NaGaS<sub>2</sub> in No. 33 by DFT (PBE) -> density 2.70 g/cm³, energy above competing phases 7 meV/atom, cohesive energy 3.42 eV/atom